Task: estimate the rev-vdW-DF2//PBE0-D3(BJ) result for the gas-phase reaction CH2CNH → CH2CN + H.
Answer: reaction enthalpy at 298 K 308.2 kJ mol⁻¹

Task: estimate the ωB97M(2)//PBE0-D3(BJ) result for the gas-phase reaction GeCp2 + H2O → GeCp(OH) + CpH (remark: not checked against measurements).
Answer: reaction enthalpy at 298 K 0.1 kJ mol⁻¹

Task: estimate the r2SCAN+rVV10//PBE0-D3(BJ) result for the gas-phase reaction PtI2 → PtI + I (remark: not checked against measurements; spin-orbit coupling is treated only roughly).
Answer: reaction enthalpy at 298 K 272.9 kJ mol⁻¹

Task: estimate the CCSD(T)//PBE0-D3(BJ) result for the gas-phase reaction SiMe4 + HF → SiMe3F + CH4.
Answer: reaction enthalpy at 298 K -152.3 kJ mol⁻¹

Task: estimate the ωB97M-V//ωB97X-D3(BJ) (ωB97X-V for some structures) result for the gas-phase silylation Ru(Me-amd)2(CO)2 + SiH4 → Ru(Me-amd)(SiH3)(CO)2 + HMe-amd (HMe-amd: N,N'-dimethylacetamidine, Me-amd: N,N'-dimethylacetamidinate) (remark: not checked against measurements).
Answer: enthalpy of reaction at 298 K 6.2 kJ mol⁻¹, Gibbs free energy of reaction at 100 °C and 1 bar -14.0 kJ mol⁻¹, Gibbs free energy of reaction at 200 °C and 1 bar -20.7 kJ mol⁻¹, Gibbs free energy of reaction at 300 °C and 1 bar -27.7 kJ mol⁻¹ and Gibbs free energy of reaction at 400 °C and 1 bar -34.8 kJ mol⁻¹

Q: What does PBE0-D3(BJ)//ωB97X-D3(BJ) give for the gas-phase oxidative addition IrCp(CO) + SiH4 → IrH(SiH3)Cp(CO) (remark: the same calculation in ωB97M-V missed its lab check on transition metals' reaction enthalpies; strong spin-orbit coupling is left out)?
A: The enthalpy of reaction at 298 K is -294.8 kJ mol⁻¹.

Task: estimate the PW6B95-D3(BJ)//ωB97X-D3(BJ) result for the gas-phase ligand-exchange reaction ScCl3 + BH3 → ScHCl2 + BH2Cl (remark: not checked against measurements).
Answer: enthalpy of reaction at 298 K 120.3 kJ mol⁻¹

Q: What does r2SCAN-D4//PBE0-D3(BJ) give for the gas-phase reaction WO3 → WO2 + O (remark: not checked against measurements)?
A: The reaction enthalpy at 298 K is 611.2 kJ mol⁻¹.